When c-zirconium(IV) nitride (I$\bar{4}$3d) is calculated with a learned potential, on slabs that it relaxed and DFT didn't, the mean surface energy of the equilibrium shape, from slabs that a learned potential relaxed and DFT didn't is 2.52 J/m², the share of the equilibrium shape on its main form of face, from slabs that a learned potential relaxed and DFT didn't is 79 %, the flatness of the equilibrium shape, from slabs that a learned potential relaxed and DFT didn't is 1, the elongation of the equilibrium shape, from slabs that a learned potential relaxed and DFT didn't is 1 and the sphericity of the equilibrium shape, from slabs that a learned potential relaxed and DFT didn't is 0.98.
When Nb$_{3}$Hg$_{2}$B$_{4}$ (P$\bar{3}$m1) (face: (0 0 1)) is calculated with a learned potential, on slabs that it relaxed and DFT didn't, the mean surface energy of the equilibrium shape, from slabs that a learned potential relaxed and DFT didn't is 1.59 J/m², the share of the equilibrium shape on its main form of face, from slabs that a learned potential relaxed and DFT didn't is 49 %, the flatness of the equilibrium shape, from slabs that a learned potential relaxed and DFT didn't is 2.29, the elongation of the equilibrium shape, from slabs that a learned potential relaxed and DFT didn't is 1, the sphericity of the equilibrium shape, from slabs that a learned potential relaxed and DFT didn't is 0.83 and the share of the equilibrium shape on {001}, from slabs that a learned potential relaxed and DFT didn't is 49 %.
We ran a learned potential, on slabs that it relaxed and DFT didn't on Li4FeCoN2 (P-3m1) and found that its mean surface energy of the equilibrium shape, from slabs that a learned potential relaxed and DFT didn't is 0.71 J/m², its share of the equilibrium shape on its main form of face, from slabs that a learned potential relaxed and DFT didn't is 78 %, its flatness of the equilibrium shape, from slabs that a learned potential relaxed and DFT didn't is 1, its elongation of the equilibrium shape, from slabs that a learned potential relaxed and DFT didn't is 2.72 and its sphericity of the equilibrium shape, from slabs that a learned potential relaxed and DFT didn't is 0.81.
When PdAuSi (P$\bar{6}$2m) (face: (0 0 1)) is calculated with a learned potential, on slabs that it relaxed and DFT didn't, the mean surface energy of the equilibrium shape, from slabs that a learned potential relaxed and DFT didn't is 1.13 J/m², the share of the equilibrium shape on its main form of face, from slabs that a learned potential relaxed and DFT didn't is 63 %, the flatness of the equilibrium shape, from slabs that a learned potential relaxed and DFT didn't is 1.08, the elongation of the equilibrium shape, from slabs that a learned potential relaxed and DFT didn't is 1, the sphericity of the equilibrium shape, from slabs that a learned potential relaxed and DFT didn't is 0.95 and the share of the equilibrium shape on {001}, from slabs that a learned potential relaxed and DFT didn't is 0.00 %.
We ran a learned potential, on slabs that it relaxed and DFT didn't on Na$_{2}$Ga$_{2}$SiSe$_{6}$ (I4/mcm) and found that its mean surface energy of the equilibrium shape, from slabs that a learned potential relaxed and DFT didn't is 0.32 J/m², its share of the equilibrium shape on its main form of face, from slabs that a learned potential relaxed and DFT didn't is 50 %, its flatness of the equilibrium shape, from slabs that a learned potential relaxed and DFT didn't is 1, its elongation of the equilibrium shape, from slabs that a learned potential relaxed and DFT didn't is 2.9 and its sphericity of the equilibrium shape, from slabs that a learned potential relaxed and DFT didn't is 0.82.
We ran a learned potential, on slabs that it relaxed and DFT didn't on TlInP$_{2}$ (I$\bar{4}$2d) (face: (0 0 1)) and found that its mean surface energy of the equilibrium shape, from slabs that a learned potential relaxed and DFT didn't is 0.77 J/m², its share of the equilibrium shape on its main form of face, from slabs that a learned potential relaxed and DFT didn't is 38 %, its flatness of the equilibrium shape, from slabs that a learned potential relaxed and DFT didn't is 1, its elongation of the equilibrium shape, from slabs that a learned potential relaxed and DFT didn't is 1.07, its sphericity of the equilibrium shape, from slabs that a learned potential relaxed and DFT didn't is 0.94 and its share of the equilibrium shape on {001}, from slabs that a learned potential relaxed and DFT didn't is 6 %.
We ran a learned potential, on slabs that it relaxed and DFT didn't on CsLiNi$_{12}$Sb$_{2}$O$_{18}$ (Cm) and found that its mean surface energy of the equilibrium shape, from slabs that a learned potential relaxed and DFT didn't is 0.77 J/m², its share of the equilibrium shape on its main form of face, from slabs that a learned potential relaxed and DFT didn't is 53 %, its flatness of the equilibrium shape, from slabs that a learned potential relaxed and DFT didn't is 2.85, its elongation of the equilibrium shape, from slabs that a learned potential relaxed and DFT didn't is 1.02 and its sphericity of the equilibrium shape, from slabs that a learned potential relaxed and DFT didn't is 0.74.
We ran a learned potential, on slabs that it relaxed and DFT didn't on Rh$_{6}$PdHg$_{3}$Ga$_{6}$ (P4/mmm) and found that its mean surface energy of the equilibrium shape, from slabs that a learned potential relaxed and DFT didn't is 1.11 J/m², its share of the equilibrium shape on its main form of face, from slabs that a learned potential relaxed and DFT didn't is 51 %, its flatness of the equilibrium shape, from slabs that a learned potential relaxed and DFT didn't is 2.25, its elongation of the equilibrium shape, from slabs that a learned potential relaxed and DFT didn't is 1 and its sphericity of the equilibrium shape, from slabs that a learned potential relaxed and DFT didn't is 0.80.
We ran a learned potential, on slabs that it relaxed and DFT didn't on Cr2ZrTe4 (P21/m) and found that its mean surface energy of the equilibrium shape, from slabs that a learned potential relaxed and DFT didn't is 0.63 J/m², its share of the equilibrium shape on its main form of face, from slabs that a learned potential relaxed and DFT didn't is 34 %, its flatness of the equilibrium shape, from slabs that a learned potential relaxed and DFT didn't is 1.32, its elongation of the equilibrium shape, from slabs that a learned potential relaxed and DFT didn't is 1.07 and its sphericity of the equilibrium shape, from slabs that a learned potential relaxed and DFT didn't is 0.88.
We ran a learned potential, on slabs that it relaxed and DFT didn't on CsHf12Ga3C6Bi6 (P-62m) and found that its mean surface energy of the equilibrium shape, from slabs that a learned potential relaxed and DFT didn't is 0.59 J/m², its share of the equilibrium shape on its main form of face, from slabs that a learned potential relaxed and DFT didn't is 71 %, its flatness of the equilibrium shape, from slabs that a learned potential relaxed and DFT didn't is 4.59, its elongation of the equilibrium shape, from slabs that a learned potential relaxed and DFT didn't is 1 and its sphericity of the equilibrium shape, from slabs that a learned potential relaxed and DFT didn't is 0.63.
We ran a learned potential, on slabs that it relaxed and DFT didn't on Cu$_{3}$In$_{3}$Al$_{2}$As$_{2}$Se$_{6}$ (I$\bar{4}$3m) and found that its mean surface energy of the equilibrium shape, from slabs that a learned potential relaxed and DFT didn't is 0.60 J/m², its share of the equilibrium shape on its main form of face, from slabs that a learned potential relaxed and DFT didn't is 100 %, its flatness of the equilibrium shape, from slabs that a learned potential relaxed and DFT didn't is 1, its elongation of the equilibrium shape, from slabs that a learned potential relaxed and DFT didn't is 1 and its sphericity of the equilibrium shape, from slabs that a learned potential relaxed and DFT didn't is 0.90.
We ran a learned potential, on slabs that it relaxed and DFT didn't on KLiCu2Si4O10F2 (P-1) and found that its mean surface energy of the equilibrium shape, from slabs that a learned potential relaxed and DFT didn't is 0.58 J/m², its share of the equilibrium shape on its main form of face, from slabs that a learned potential relaxed and DFT didn't is 64 %, its flatness of the equilibrium shape, from slabs that a learned potential relaxed and DFT didn't is 3.46, its elongation of the equilibrium shape, from slabs that a learned potential relaxed and DFT didn't is 1.03 and its sphericity of the equilibrium shape, from slabs that a learned potential relaxed and DFT didn't is 0.68.